Formula & System & Method & Remark & Result \\
\hline
H atom adsorbed on Mo(110) at a B precoverage of 24.0 nm⁻² & 1.75 nm² cell & RPBE//rev-vdW-DF2 & the same calculation in rev-vdW-DF2 missed its lab check on clean surfaces; the search may have missed a lower arrangement of the layer & formation energy (against H2(g)) -0.75 eV \\
interstitial hydrogen in low-density amorphous InGaZnO$_4$ (5.24 g/cm³) & mean over sites, Fermi level at the conduction band minimum, against ½H2 & DD-PBE0 & a learned potential made the glass; not checked against measurements & formation energy (charge +1) -0.13 eV; formation energy (charge -1, counting only the hydride at -1) 0.34 eV \\
CH$_3$CHCHC/Ru(10$\bar{1}$5) & - & rev-vdW-DF2 & this method missed its lab check & formation energy (against CH4(g) and H2(g)) 2.21 eV \\